First-principles data

r2SCAN run on monoclinic Au-Cu-Ag compound Au3CuAg2 [C2/m], uniaxial strain ε = -1.5% along [010] finished: longest center-to-vertex distance in the Au coordination polyhedron = 2.988 angstrom, average transverse strain = 0.801 %
PBEsol run on trigonal rubidium lithium scandium antimonide RbLi2ScSb2 [P-3m1] finished: enthalpy of formation = -0.7 eV/atom
TPSS run on rhombohedral ordered Cd0.2Zn0.8S [R3m] finished: effective mass of electrons = 0.18 m₀
HSE06 run on tetragonal Hf-Ir-Cu compound Hf3Ir2Cu [P4/mmm] finished: theoretical E_gap = 0.0 eV
LDA run on rhombohedral ordered ScSe0.5S0.5 [R3m] finished: DOS near E_F (about ±0.2 eV) = 0.204 states/eV per atom, average Fermi velocity = 2.897 10⁵ m/s
MEAM (force field) run on cubic Pt-Cu compound PtCu3 [Pm-3m], under uniaxial strain of +3% in the [110] direction, other dimensions fixed finished: strain energy E_s = 7.610 meV per atom, uniaxial stress (tension positive) = 6.057 GPa
HISS run on Mn2RuSi [F-43m] finished: volume per atom = 14 Å³ per atom
HSE06 run on tetragonal lanthanum palladium lead silicide LaPdPb2Si [I4mm] (remark: without LO-TO splitting) finished: highest-frequency Γ mode without LO–TO splitting = 356 cm⁻¹
HSE06 run on rhombohedral ordered Hg0.4Cd0.6S [R3m] finished: theoretical E_g^dir = 1.230 eV
HSE06 run on monoclinic barium lanthanum niobium oxide Ba2LaNbO6 [C2/m] finished: theoretical E_gap = 4.6 eV
PBEsol run on hexagonal lanthanum zinc iodide La2Zn2I [P-6m2] finished: elastic constant C33 = 70.61 GPa, elastic constant C44 = 35.51 GPa, Drude ħω_p (rms average over x, y and z) = 2.949 eV, basal-plane Drude plasma energy ħω_p = 2.681 eV, c-axis unscreened plasma energy = 3.422 eV, bulk resistivity × MFP, directional mean = 18.31 10⁻¹⁶ Ω m²
r2SCAN run on Sc3NiGa2Al3 [P-62m] finished: enthalpy of formation = -0.8 eV/atom